Computed values

planar-constrained hexagonal h-AlN with 16.7% of the cations replaced by Zn and 16.7% by Hf, +3% biaxial strain relative to the wurtzite phase's (0001) plane, one Al<sub>32</sub>Zn<sub>8</sub>Hf<sub>8</sub>N<sub>48</sub> SQS cell; HSE06 on r²SCAN+rVV10 geometries (remark: not checked against measurements); VBM relative to the wurtzite film's VBM (anion-aligned) 0.75 eV; conduction-band edge referenced to that of the wurtzite film, with anion-site alignment -0.51 eV